First-principles data

| Crystal | Space group | Case | Functional | Remark | Result |
|---|---|---|---|---|---|
| Pt$_2$Pd$_7$ | P-31m, #162 | - | TM | - | average DOS within approximately ±0.2 eV of the Fermi level 2.079 states/eV per atom |
| In$_3$NPSb | Cm, #8 | neutral vacancy on the antimony sublattice (V$_\text{Sb}$) (site 1 of 2), 36-atom supercell | DFT (PBEsol) | - | average DOS within approximately ±0.4 eV of the Fermi level 0.122 states/eV per atom |
| PtCu3 | I4/mmm | - | DFT (r2SCAN) | - | average DOS within approximately ±0.2 eV of the Fermi level 0.312 states/eV per atom; average electron speed at the Fermi level 7.817 10⁵ m/s |
| TiPtSe$_3$Te | P3m1, #156 | neutral selenium antisite on the tellurium site (Se$_\text{Te}$), 24-atom supercell, elemental reference states | r2SCAN+D3(BJ) | - | ΔE$_f$ -0.25 eV |
| Sc2Zr2N3 | - | (001) film, about 11 Å thick (on the ordered crystal's own axes), with Hf for the outermost Zr | hybrid DFT (HSE06) | - | E$_{vac}$ − E$_F$ 3.65 eV |
| TaVGa | Imma, #74 | - | DFT (PBEsol) | - | computed energy band gap 0.00 eV |
| kesterite CZGS | - | - | mBEEF | - | median photon energy hν for optical transitions 5.279 eV |
| TlFeBr$_3$ | Pnma, #62 | - | SevenNet-0 (machine-learned potential) | - | E$_{form}$ -0.69 eV atom⁻¹ |
| BaAg$_2$InSe$_4$ | I-42m, #121 | neutral vacancy on the selenium sublattice (V$_\text{Se}$), 32-atom supercell | HSE12s | - | average DOS within approximately ±0.4 eV of the Fermi level 0.185 states/eV per atom |
| Sr2Pd2Ga | Immm | (100) surface, 4.3 Å film | DFT (r2SCAN) | - | surface energy σ 0.70 J/m^2 |
| Au$_6$Cu$_7$ | R-3m, #166 | (10-11) slab, 8.4-Å-thick slab | DFT (r2SCAN) | - | average DOS within approximately ±0.2 eV of the Fermi level 0.306 states/eV per atom |
| 4H-SnS2 | P63mc | Au substituting for Sn, 1 in 18 | DFT (LDA) | doubtful: it includes the strain energy of another functional's geometry | substitutional energy 1.96 eV |
| Sc$_4$SiSe$_3$ | I4/mmm, #139 | neutral silicon antisite on the selenium site (Si$_\text{Se}$) (site 2 of 2), 32-atom supercell | optB88-vdW | - | average DOS within approximately ±0.4 eV of the Fermi level 0.372 states/eV per atom |
| discandium carbide | P-3m1, #164 | substitutional hafnium on the scandium site (Hf$_\text{Sc}$), 1-in-18 replacement | r2SCAN+SOC | - | average DOS within approximately ±0.4 eV of the Fermi level 0.749 states/eV per atom |
| BaAu2Al3 | C2/m | - | PET-OMat-S (machine-learned potential) | without LO-TO splitting | highest phonon wavenumber at q = 0 (without LO–TO splitting) 316 cm-1 |
| MgZn$_2$O$_3$ | Cc, #9 | (010) slab, 4.8-Å-thick slab | hybrid DFT (HSE06) | - | valence band maximum below the vacuum level 6.39 eV |